Q: What does transition-state theory on rev-vdW-DF2//r2SCAN+rVV10 give for the reaction Ru(tmm)(CO)3 → Ru(tmm)(CO)2* + CO (Ru(tmm)(CO)3 = tricarbonyl(trimethylenemethane)ruthenium) on hydroxylated monoclinic HfO2(-111), with 2.3 terminal OH and 2.3 bridging OH per nm² (1.31 nm² cell, gas at 10 Pa) (remark: this method missed its lab check on sticking probabilities)?
A: The Arrhenius activation energy of the reaction from the adsorbed state (250 °C) is 1.46 eV, the log10 of the rate constant of the reaction from the adsorbed state in s⁻¹ (250 °C) is -1.0, the log10 of the reverse rate constant in s⁻¹ (250 °C) is 10.3 and the log10 of the reaction probability per collision (250 °C) is -13.4.

Q: What does r2SCAN+rVV10 give for H2 adsorbed on a full inhibitor layer of pivalic acid (bound by tBuCOOH → C5H9O2* + ½ H2; 3.9 per nm²) on clean (100)-oriented TiN surface (1.78 nm² surface unit cell) (remark: this method missed its lab check on layers' densities and losses; the reference surface relaxed to a lower form)?
A: The molecular adsorption energy (negative if bound) is -0.22 eV.

Task: estimate the r2SCAN+rVV10 result for the reaction SiH(NMe2)3 → Si(NMe2)3* + H* (SiH(NMe2)3 = tris(dimethylamino)silane) at a full inhibitor layer of aniline (bound by aniline → C6H6N* + ½ H2; 2.7 per nm²) on bare W(110) slab (1.48 nm² surface unit cell).
Answer: Bader charge of the reacting W atom at the transition state 0.38 e, Bader charge of the reacting Si atom at the transition state 2.45 e and Bader charge of the reacting H atom at the transition state -0.35 e

Q: What does rev-vdW-DF2//r2SCAN+rVV10 give for the reaction O-[C3H9Si]* + Cu(hfac)2 → O-Cu(hfac)* + [C3H9Si]hfac (Cu(hfac)2 = bis(hexafluoroacetylacetonato)copper) at a full inhibitor layer of (dimethylamino)trimethylsilane (bound by SiMe3(NMe2) + H* → SiC3H9* + C2H7N; 0.7 per nm²) on SiOCH model surface of methylated a-SiO<sub>2</sub> (2.8 Si-CH<sub>3</sub>/nm², 1.4 OH/nm²) (1.45 nm² surface unit cell) (remark: not checked against measurements; one patch of a glass that a learned potential made; the slab may have a lower form)?
A: The reaction energy (from the separated reactants to the adsorbed products) is 0.38 eV and the reaction energy (from the separated reactants to the separated products) is 1.22 eV.